Simulation summary

We ran r²SCAN ΔSCF on an O atom (neighbours Ga at 1.93 Å (which has 5 O), Ga at 1.95 Å (5 O), In at 2.27 Å (6 O), In at 2.47 Å (6 O)) in amorphous 3:2:1 indium-gallium-zinc oxide (pristine, quenched model 7) (remark: not checked against measurements; a learned potential made the glass) and found that its core-level O 1s binding-energy shift (relative to its element's mean in the defect-free film) is 0.08 eV.